transition-state theory on rev-vdW-DF2//r2SCAN+rVV10 (no better than guessing on published processes) run on bare Co(0001) versus methylated amorphous SiO2 (a model of SiOCH), with 2.8 Si-CH3 and 1.4 OH per nm², initial uptake of bis(ethylcyclopentadienyl)ruthenium after the inhibitor (dimethylamino)trimethylsilane (100 Pa; a full layer wherever it stays), precursor pressure of 10 Pa (remark: this method missed its lab check on sticking probabilities; first steps on ideal surfaces, not a film's selectivity; one patch of a glass that a learned potential made; the slab may have a lower form; this approach missed its lab check on selectivity; uptake on Co(0001) may be too high) finished: log10(R_Co(0001)/R_SiOCH) for uptake at 150 °C = 21.0, log10(R_Co(0001)/R_SiOCH) for uptake at 250 °C = 22.2, log10(R_Co(0001)/R_SiOCH) for uptake at 350 °C = 18.0